Computed values

Within rev-vdW-DF2, the reaction Ru(EtCp)2(g) + 14 O2(g) → Ru(s) + 14 CO2(g) + 9 H2(g) (remark: this method missed its lab check, putting depositions too far uphill) is found to have a ΔE_elec of reaction of -54.26 eV, a Gibbs free energy of reaction at 200 °C and 1 bar partial pressure of each gas of -59.84 eV, a Gibbs free energy of reaction at 300 °C and 1 bar partial pressure of each gas of -60.74 eV and a Gibbs free energy of reaction at 400 °C and 1 bar partial pressure of each gas of -61.67 eV.

Within rev-vdW-DF2//r2SCAN+rVV10, the reaction NH2(surface) + HBr(g) → Br(surface) + NH3(g) on AlN(0001), with NH2 on three in four of the top Al atoms and NH3 on the rest, after replacing 1.0 NH2 per nm² by Br (1.00 nm² cell) (remark: not checked against measurements; the polar slab has an unscreened field) is found to have an avg. reaction energy, zero to current coverage of -0.87 eV.

Bis(ethylcyclopentadienyl)ruthenium adsorbed on a full inhibitor layer of (dimethylamino)dimethyl(3,3,3-trifluoropropyl)silane (bound by SiMe2(C2H4CF3)(NMe2) + H* → SiC5H10F3* + C2H7N; 0.7 per nm²) on methylated a-SiO2 (SiOCH model) with 2.8 Si-CH3 and 1.4 OH per nm² (1.45 nm² cell) was studied in HSE06-D3(BJ)//r2SCAN+rVV10 (remark: not checked against measurements; one patch of a glass that a learned potential made; the slab may have a lower form), where its non-dissociative adsorption energy (negative if bound) equals -0.80 eV.

the aqueous-phase reaction [Cd(H2O)7]²⁺ + C2H7NO → [Cd(C2H7NO)(H2O)4]²⁺ + 3 H2O (ligand, in any protonation state: ethanolamine) was studied in ωB97M-V/SMD//B3LYP-D4 with 12 explicit outer waters (remark: this method missed its lab check; the method's mean absolute error on like measurements is 1.8 log units), where its log10 K_assoc at T = 25 °C equals 4.7 and its standard reaction Gibbs energy at 25 °C equals -26.9 kJ/mol.

Within r2SCAN, a Ge_2Si≡Ge• centre near the interface of SiO2 on relaxed Si0.25Ge0.75(001) (0.5 Å into the Si0.25Ge0.75 from interface 2, total charge 0, reaction: Ge• + H2 → Ge-H + H) (remark: one path at one site in one model; the released atom ends up bonded, not free; the same calculation in HSE06 missed its lab check) is found to have a transition-state energy relative to the isolated neutral dangling bond and gas-phase H2 of 0.92 eV, a relative energy of the final state (zero: separated neutral dangling bond and H2 gas molecule) of 0.00 eV and a reaction energy at infinite separation of reactants and products of 1.37 eV.

Within rev-vdW-DF2 with HSE06 band edges, P at an interstitial site (P_i) in cubic perovskite SrTiO3 (with the pure elements as reservoirs) (remark: a lower state may be missing; an unsure finite-size correction; not checked against measurements) is found to have a ΔHf (EF = E_VBM + Eg/2) of -0.18 eV and a q minimizing the formation energy E_f(q) at EF = Eg/2 above the VBM of 5 e.

A Ga atom (bonded to 4 O; 3.24 Å from the defect) at interstitial H (charge +1; as a hydroxyl; nearest metals Ga at 2.4 Å, Zn at 2.5 Å, In at 2.9 Å, Zn at 2.9 Å and Zn at 3.0 Å) in amorphous InGaZnO4 of low density (5.24 g/cm³) was studied in LAK on r2SCAN geometries (remark: such values missed their lab check; a learned potential made the glass; includes a lasting rearrangement of the glass), where its ⁷¹Ga quadrupolar coupling constant C_Q equals 13.2 MHz.

a single Ir adatom at an A-type step on Ir(111) with Co in every other edge site was studied in transition-state theory on PBEsol (remark: the same calculation in r2SCAN+rVV10 missed its lab check on barriers; the adatom is metastable, as it's lower once it enters or rearranges the surface; the added element's arrangement is assumed), where its hop frequency per pathway on the terrace at 25 °C equals 28000 s⁻¹, its hop frequency per pathway on the terrace at 100 °C equals 1.1e+06 s⁻¹, its hop frequency per pathway on the terrace at 250 °C equals 7.6e+07 s⁻¹ and its hop frequency per pathway on the terrace at 400 °C equals 7.8e+08 s⁻¹.

A Pd-for-Zr substitution (Pd_Zr) in monoclinic ZrO2 (with the pure elements as reservoirs) was studied in HSE06 (remark: a hybrid suits this metal reservoir poorly; not checked against measurements), where its ΔHf (EF = E_VBM + Eg/2) equals 10.50 eV, its q minimizing the formation energy E_f(q) at EF = Eg/2 above the VBM equals -2 e, its defect formation energy at the valence band maximum (q = 0) equals 11.14 eV, its defect formation energy at the valence band maximum (q = -1) equals 13.41 eV, its defect formation energy at the valence band maximum (q = -2) equals 15.77 eV and its defect formation energy at the valence band maximum (q = -3) equals 19.95 eV.

Within LAK + Boltzmann transport with a constant mean free path, CaGa4 (I4/mmm) (r2SCAN structure) (remark: the same calculation in r2SCAN missed its lab check; so anisotropic that a polycrystal's value can lie far from the mean) is found to have an initial slope dρ_H/dB of the ordinary Hall resistivity for B ∥ a at 295 K (negative if electron-like) of 4.48 ×10⁻¹⁰ m³/C, an initial slope dρ_H/dB of the ordinary Hall resistivity at 295 K for B ∥ c (negative if electron-like) of 6.52 ×10⁻¹⁰ m³/C and a direction-averaged ordinary low-field Hall coefficient RH at 295 K (negative for electrons) of 5.16 ×10⁻¹⁰ m³/C.

the wet-etch step in which aqueous HF and H3O⁺ together break the Si-N bond of SiH2(NH2)-NHSiH3 (a cluster representing high-hydrogen-content nitride or polysilazane) (3 further explicit waters, etchant at 1 mol/L, its parts already together, an alternative to the lowest path found, associative path) was studied in DLPNO-CCSD(T)/CBS//B3LYP-D4 plus ωB97M-V/SMD solvation (remark: this method missed its lab check; rough, as a constrained structure stands in for a saddle; ωB97M-V's Si-N barriers are far below those from measured etch rates), where its largest free energy barrier at 25 °C measured from the reactants or any preceding minimum equals 21.4 kJ/mol.

the Σ17 (223)[1-10] symmetric tilt grain boundary in fluorite NiSi2 was studied in r2SCAN (remark: a lower structure may exist; may depend on the cell's size), where its radius of the largest sphere that contains no nucleus equals 2.45 Å.

Li at an interstitial site (Li_i) in monoclinic HfO2 (charge 0, spin 1/2, about C1 symmetry, nucleus: Hf with 7 O at 2.07 to 2.25 Å, 3.22 Å from the atom with the most spin) was studied in PBEsol on HSE06 geometries (remark: hardly checked against measurements for such a metal; this charge is never the stable one; the orbital term is left out, and may be large; the isotropic part lacks core polarization), where its A_iso(¹⁷⁷Hf) equals -10.1 MHz and its ¹⁷⁷Hf anisotropic hyperfine parameter b (A∥ = a + 2b) equals 5.34 MHz.

CaNi2Ge2 (I4/mmm) (r2SCAN structure) was studied in r2SCAN, where its G/A (ballistic) across (001) equals 0.632 ×10¹⁵ S/m², its G/A (ballistic) across (100) equals 0.799 ×10¹⁵ S/m², its G/A (ballistic) across (110) equals 0.775 ×10¹⁵ S/m², its G/A (ballistic) across (101) equals 0.801 ×10¹⁵ S/m² and its G/A (ballistic) across (111) equals 0.786 ×10¹⁵ S/m².

Within PBE0-D3(BJ), gaseous BMe2(tBu) is found to have a total dipole moment of 0.14 D, a HOMO energy level of -7.66 eV, a calculated E_LUMO − E_HOMO of 7.38 eV, an E_ZPVE of 520.4 kJ/mol, a standard entropy S° at 298 K of 407 J/(mol K) and a calculated harmonic wavenumber of the strongest IR absorption band of 1325 cm⁻¹.

the gas-phase insertion BCl3 + SiF2 → BCl2SiClF2 was studied in PBE0-D3(BJ)//ωB97X-D3(BJ) (remark: the same calculation in ωB97M-V missed its lab check on activation energies), where its activation enthalpy ΔH‡ at 298 K for the singlet pathway from isolated reactants equals 1.1 kJ/mol.